Computed values

* hole-induced peroxide defect in amorphous InGaZnO₄ (self-trapped holes, net charge +2), on atoms within a few Å of an O site at the top of the valence band, originally bonded to Zn at 1.89 Å, Zn at 1.98 Å, Zn at 2.00 Å, Zn at 2.00 Å, Fermi level at the conduction band minimum, against the perfect film: HISS (remark: a learned potential made the glass; not checked against measurements, and a related check on crystals missed; one site in one model) formation energy (charge +2) 4.20 eV